Simulation summary

Within r²SCAN on r²SCAN+rVV10 geometries, a surface Mo atom (bonded to 10 Mo, and to Ti and I of the adsorbate; level with the adsorbate-free surface's top heavy atom; one of 2 alike) beside intact adsorbed TiI4 on bare Mo(110) (coverage 0.89 per nm²) (remark: partly dissociated, with a bond stretched by over 18%; at best metastable, as a reacted form is lower) is found to have a Bader charge of Mo (ground state) of -0.07 e and a Bader charge of Mo (with the core hole, counting its charge) of -0.52 e.